formula & method & transition-state Cu–Cl bond length for the bond being broken [Å] & forming Cl-H bond distance at the TS [Å] & imaginary frequency of the transition state (magnitude, rigid slab) [1/cm] & net QTAIM charge on the adsorbate in the transition state [e] & zero-point energy contribution to the forward activation barrier [eV] \\
\hline
reaction CuCl* + H* → Cu* + HCl* on Al-terminated θ-CuAl2(001) & rev-vdW-DF2 & 3.03 & 1.35 & 40 & -1.00 & -0.01 \\